{"compound": "Zn6SSe3Te2", "space_group": "P3m1", "system": "at 1.5 GPa", "method": "PBE", "hole mass (harmonic mean over directions) [m_e]": 0.227}
{"compound": "CuAl7", "space_group": "C2/m", "system": "at 6 GPa", "method": "MACE-MPA-0 (machine-learned potential)", "volume [Å³/atom]": 14.8}
{"compound": "rock-salt zirconium(IV) carbide", "method": "PBE", "energy of formation [eV/atom]": -0.94, "experiment": "formation enthalpy = -44 kcal/mol (NaCl type, 298 K)"}
{"compound": "Mg4Se3Te", "space_group": "P3m1", "method": "SevenNet-0+D3(BJ) (machine-learned potential)", "lowest optical phonon at the zone centre (negative if imaginary) [cm⁻¹]": 37.87}
{"compound": "MgZnSe2", "space_group": "P3m1", "method": "PET-OMat-S (machine-learned potential)", "elastic constant C44 [GPa]": 16.52}
{"compound": "CdGa2S4", "space_group": "Fd-3m", "system": "-2.4% uniaxial strain along [001]", "method": "HSE06@PBE", "theoretical band gap [eV]": 2.29, "experiment": "unstrained CdGa2S4 (I-4): band gap = 3.4 eV (indirect, optical absorption)"}
{"compound": "titanium(III) bromide", "system": "isolated sheet, under an in-plane biaxial strain of +1.5%", "method": "PET-OMat-S+D3(BJ) (machine-learned potential)", "energy relative to the unstrained cell [meV/atom]": 1.855, "mean in-plane stress, positive in tension [N/m]": 0.444}
{"compound": "AlNO4", "space_group": "P3221", "method": "SevenNet-l3i5+D3(BJ) (machine-learned potential)", "energy of formation [eV/atom]": -1.05}
{"compound": "GaAlN2", "space_group": "Cm", "method": "r2SCAN", "remark": "doubtful: it includes the strain energy of another functional's geometry", "energy of formation [eV/atom]": -1.18}
{"compound": "VWSSe3", "space_group": "P3m1", "method": "PBE+D3(BJ)", "energy of formation [eV/atom]": -0.71}
{"compound": "HfPdSe4", "space_group": "P2/m", "system": "biaxially strained by +2% in the (100) plane", "method": "rev-vdW-DF2", "longest distance from Hf to its first shell of neighbours [Å]": 2.690, "strain normal to the (100) plane [%]": -2.266}
{"compound": "ilmenite NaBiO3", "space_group": "R-3", "system": "+5.4% shear strain between [11-20] and [1-100]", "method": "PBE+D3", "energy relative to the unstrained cell [meV/atom]": 4.904, "shear stress [GPa]": 1.946}